DFT results

crystal; case; theory; remark; result
decomposition of Si3H8* to SiH3SiH2* + SiH3* on CH2CHCH2-covered Ni/Si-terminated NiSi(111) at 1.7 CH2CHCH2/nm²; periodic surface cell of 1.16 square nanometres; RPBE//rev-vdW-DF2; "getting through the layer probably has a higher barrier; the saddle is mainly another motion than the bond's breaking; the reactant is unbound in this method, so this means little"; activation energy from the adsorbed reactant 0.71 eV
breakdown of HCOOH* into HCO* and OH* on an Mo(321) surface carrying a preadsorbed F layer of 10.8 atoms per nm²; periodic surface cell of 1.11 square nanometres; RPBE//rev-vdW-DF2; the reactant is unbound in this method, so this means little; activation energy from the adsorbed reactant 1.04 eV
reaction Mo(C6H6)2* → Mo(cyclo[CCHCHCHCHCH])(C6H6)* + H* on Mo/Si-terminated tetragonal MoSi2(110); -; optB88-vdW//rev-vdW-DF2; the same calculation in rev-vdW-DF2 missed its lab check; "activation energy from the adsorbed reactant 0.45 eV; E_a,app (from the gas-phase reactant) -0.55 eV"
elementary step Si(CH3)3(OC(CH3)(CHC(CH3)(O)))* → Si(CH3)3* + acac* over Cu(111); acac: acetylacetonate; r²SCAN+rVV10//rev-vdW-DF2; the same calculation in rev-vdW-DF2 missed its lab check; "activation energy from the adsorbed reactant 1.47 eV; E_a,app (from the gas-phase reactant) 0.10 eV"
reaction Al(CH3CH(CH2)CH3)3* → Al(CH3CH(CH2)CH3)2* + CH3CH(CH2)CH3* on Al-terminated NiAl(100); -; RPBE//rev-vdW-DF2; "the reactant is unbound in this method, so this means little; the top lies below the separated reactants or products"; activation energy from the adsorbed reactant -0.03 eV
bond scission of adsorbed CHCHO that gives C2H2* and O* on rhodium (100); -; optB88-vdW//rev-vdW-DF2; the same calculation in rev-vdW-DF2 missed its lab check; activation energy from the adsorbed reactant 1.14 eV
reaction Ni(CH2CHCH2)(Cp)* → Ni(cyclo[CCHCHCHCH])(CH2CHCH2)* + H* on Si-terminated NiSi2(111) precovered with 7.8 Cl per nm²; periodic surface cell of 1.15 square nanometres; rev-vdW-DF2; "this method missed its lab check on clean surfaces' barriers; the surface itself rearranges; the layer rearranges into a higher form than its reference, and a lower one may exist; a lower path may have been missed"; "activation energy from the adsorbed reactant 2.18 eV; E_a,app (from the gas-phase reactant) 1.52 eV"
HCHO* → HCO* + H* on Ir(111) with 2.5 Me-amd per nm²; 1.61 nm² cell, Me-amd: N,N'-dimethylacetamidinate; r²SCAN+rVV10//rev-vdW-DF2; the same calculation in rev-vdW-DF2 missed its lab check on clean surfaces' barriers; "activation energy from the adsorbed reactant 0.11 eV; reverse E_a relative to isolated adsorbed products 0.79 eV"
reaction AlH3(N(CH3)3)* → AlH2(N(CH3)3)* + H* on Al-terminated γ-TiAl(110) precovered with 3.7 N(CH3)2 per nm²; periodic surface cell of 1.37 square nanometres; r²SCAN+rVV10//rev-vdW-DF2; "the same calculation in rev-vdW-DF2 missed its lab check on clean surfaces' barriers; the layer rearranges into a higher form than its reference, and a lower one may exist; an adsorbed state may be short-lived; the slab's lower magnetic state isn't used"; activation energy from the adsorbed reactant 0.05 eV
reaction Ru(dmbd)(CO)3* → Ru(CH3C(CH)C(CH2)CH3)(CO)3* + H* on Ru(0001) precovered with 7.5 CO per nm²; 1.59 nm² cell, dmbd: 2,3-dimethylbutadiene; optB88-vdW//rev-vdW-DF2; "the same calculation in rev-vdW-DF2 missed its lab check on clean surfaces' barriers; the barrier may be too high, as the path starts above the reactants' lowest state; only an estimate, as no saddle converged"; "activation energy from the adsorbed reactant 1.13 eV; E_a,app (from the gas-phase reactant) -1.97 eV"
the reaction Al(CH2CHCH2)(C2H5)* → Al(C2H5)* + CH2CHCH2* on Al-terminated Ni2Al3(10-11); -; r²SCAN+rVV10//rev-vdW-DF2; "the same calculation in rev-vdW-DF2 missed its lab check; the saddle has no imaginary mode on a rigid slab"; activation energy from the adsorbed reactant 0.10 eV
reaction HfCpCl3* → HfCpCl2* + Cl* on Si-terminated HfSi(210) (axes b < c < a); -; RPBE//rev-vdW-DF2; -; "activation energy from the adsorbed reactant 0.53 eV; E_a,app (from the gas-phase reactant) 0.06 eV"
bond scission of adsorbed CH3CH2I that gives CH2CH2I* and H* on cobalt (0001); -; optB88-vdW//rev-vdW-DF2; "the same calculation in rev-vdW-DF2 missed its lab check; the path may rise further; only an estimate, as no saddle converged; a reactant or product has no intact minimum; further bonds break past the saddle"; "activation energy from the adsorbed reactant 0.30 eV; E_a,app (from the gas-phase reactant) -0.77 eV"
reaction Cu(CH3C(O)CHC(CH2)O)(P(CH3)3)* → Cu(P(CH3)3)* + CH3C(O)CHC(CH2)O* on Al/Cu-terminated θ-CuAl2(101); -; r²SCAN+rVV10//rev-vdW-DF2; "the same calculation in rev-vdW-DF2 missed its lab check; the saddle has no imaginary mode on a rigid slab; DFT didn't follow the whole path; an earlier saddle may be higher"; activation energy from the adsorbed reactant 0.42 eV
H elimination from adsorbed SiH4 to adsorbed SiH3 on Si-terminated RhSi(011) (MnP-type, lattice axes b < a < c) carrying 8.8 Cl/nm²; periodic surface cell of 1.58 square nanometres; r²SCAN+rVV10//rev-vdW-DF2; "the same calculation in rev-vdW-DF2 missed its lab check on clean surfaces' barriers; the saddle is mainly another motion than the bond's breaking"; "activation energy from the adsorbed reactant 0.27 eV; reverse E_a relative to isolated adsorbed products 1.53 eV"
the reaction Co(CH2CHCH2)(CO)3* → Co(CO)3* + CH2CHCH2* on Si-terminated CoSi2(111) precovered with 2.7 N(CH3)2 per nm²; 1.49 nm² cell; rev-vdW-DF2; "this method missed its lab check on clean surfaces' barriers; the path may rise further; a lower path may have been missed; only an estimate, as no saddle converged"; "activation energy from the adsorbed reactant 1.00 eV; E_a,app (from the gas-phase reactant) 0.30 eV"